First-principles data

compound & space group & functional & remark & ΔE$_{f}$ [eV atom⁻¹] \\
\hline
Ni$_{2}$MnMgC & #123 & PET-OMat-S (machine-learned potential) & not the ground state & -0.12 \\
monoclinic CdHgSTe & Pm & HSE06 & - & -0.42 \\
tetragonal RuCu$_{4}$Al$_{5}$ & P4/mmm & optB88-vdW & doubtful: it includes the strain energy of another functional's geometry & -0.29 \\
orthorhombic HgBe$_{3}$STe$_{3}$ & Amm2 & r2SCAN+rVV10 & - & -0.47 \\
LaMnSi2 & Cmcm & r2SCAN & - & -0.65 \\
monoclinic Ga$_{2}$S$_{2}$Te & Cc & r2SCAN & - & -0.66 \\
ZrMoSi & P-62m & HSE06 & doubtful: it includes the strain energy of another functional's geometry & -0.69 \\
Nb4Pd & Fmmm & HSE06 & - & -0.16 \\